First-principles data

Within rev-vdW-DF2, the reaction TiHNF* → TiHF* + N* on N/Ti-terminated TiN(100) is found to have a breaking Ti-N bond distance at the TS of 2.97 Å, a modulus of the imaginary harmonic frequency of the transition structure on a rigid slab of 54 cm^-1, a net Bader charge on the adsorbate in the activated complex of -0.78 e and a change in forward activation energy on including zero-point energy of -0.04 eV.
An In atom (bonded to 6 O at 2.10 to 2.44 Å) in InGaZnO4 quenched into the amorphous state at 3 K ps⁻¹ (defect-free, melt-quenched sample 4) was studied in r²SCAN (remark: such values missed their lab check, which had only other elements; a learned potential made the glass), where its quadrupole coupling constant C_Q of ¹¹⁵In equals 330 MHz and its electric-field-gradient (EFG) asymmetry η equals 0.08.